- K2CuVSe4 in Fddd: HSE06 calculated E_gap 1.92 eV
- Ca2Pd5Au4 in Fmmm: r²SCAN average net Bader charge per Ca atom 1.51 e, average net Bader charge per Pd atom -0.23 e, average net Bader charge per Au atom -0.47 e
- Cd2BeO3 in Cmc2_1: r²SCAN effective mass of holes in the c direction 0.78 m₀, hole effective mass along [010] 2.2 m₀, a-axis hole mass mh,a 7.5 m₀
- HfRhIn in P-62m: r²SCAN In quadrupolar coupling magnitude 196 MHz, highest ν_NQR(In) 32.5 MHz
- hexagonal NiSe in P6_3/mmc: HSE06 calculated E_gap 1.16 eV
- Zr2MoNi in P4/mmm: r²SCAN unscreened plasma frequency 4.46 eV, root-mean-square Fermi velocity 4.04 ×10⁵ m/s, bulk resistivity × electron mean free path 10.9 ×10⁻¹⁶ Ω m², lowest plasma frequency ωp 4.23 eV, largest principal value of ωp 4.58 eV, product of resistivity and electron mean free path along the most favourable axis 9.72 ×10⁻¹⁶ Ω m²
- Ba2GaGeTe5 in Cmc21: r²SCAN+rVV10 principal EFG component Vzz at the Ga site 2.29 ×10²¹ V/m², Ga-site field-gradient asymmetry parameter 0.88, Ga quadrupolar coupling magnitude 9.48 MHz, highest ν_NQR(Ga) 5.32 MHz, principal EFG component Vzz at the Ge site -6.26 ×10²¹ V/m², Ge-site field-gradient asymmetry parameter 0.03
- CuAm2(SO4)2(TeO3)2 in P-1: r²SCAN NN S–O separation 1.46 angstrom, NN Te–O separation 1.89 angstrom, NN Cu–O separation 1.94 angstrom, NN Am–O separation 2.37 angstrom